Calculated properties

* HfReTa [Imma, No. 74]: DFT-r2SCAN mass density 16.39 g/cm^3, energy relative to the most stable decomposition products -40 meV atom⁻¹, cohesive energy 7.68 eV per atom, electronic density of states at the Fermi level N(EF) 0.39 per eV per atom
* Cs2Ge3O9Sn [P6_3/m, No. 176]: DFT-HSE06 heat of formation -1.80 eV per atom